Calculated properties

Calculations on the (10-10) surface of Au2Cu3InSn6 in P-3m1, No. 164 (3.7 Å film) with r²SCAN yield a WF of 4.53 eV.
Calculations on the (100) surface of CuBiO3 in Pnma, No. 62 (9.9 Å film) with vdW-DF-cx yield a WF of 5.46 eV.
With PBEsol+SOC, we obtain for the (100) surface of LaRuFeP2 in I-4m2, No. 119 (3.9 Å film) a WF of 4.44 eV.
With vdW-DF3-opt1, we obtain for the (101) surface of indium bismuthide in P4/nmm, No. 129 (3.5 Å film) a WF of 4.38 eV.
With PBEsol, we obtain for the (101) surface of Hf2TiRh3 in P4/mmm (8.8 Å film) a WF of 4.06 eV.
With r²SCAN, we obtain for the (010) surface of HfZr2Cr2N5 in C2/m (8.9 Å film) a WF of 2.61 eV.
With PBEsol, we obtain for the (001) surface of Pd6CuAl2 in Fmmm, No. 69 (6.1 Å film) a WF of 4.91 eV.
With PBEsol, we obtain for the (10-10) surface of Zr6SnBi2 in P-62m, No. 189 (20.0 Å film) a WF of 3.73 eV.
Calculations on the (110) surface of LaYAgCu in F-43m, No. 216 (10.2 Å film) with HSE06 yield a WF of 2.99 eV.
Calculations on the (010) surface of Hf2CoAu in P2_1/m, No. 11 (8.3 Å film) with r²SCAN yield a WF of 4.06 eV.
Calculations on a (100)-oriented film of IrSn4 (about 13 Å thick, with Ge for the outermost Sn) with PBEsol yield a WF of 4.52 eV.
Calculations on the (11-20) surface of BaMg2Ag4Zn in R-3m, No. 166 (11.5 Å film) with r²SCAN yield a WF of 3.39 eV.